- IrRhPd [P-3m1], neutral Ir on the Pd site, pure-element reservoirs, 54-atom supercell: vdW-DF2 (remark: doubtful: it includes the strain energy of another functional's geometry) formation energy 0.23 eV